Computed values

V3Li5O8 (F222)
functional: r2SCAN+rVV10
net spin moment: 0.12 μ_B/atom

BaNa2GeTe4 (I-42m)
functional: r2SCAN+rVV10
net spin moment: 0.00 μ_B/atom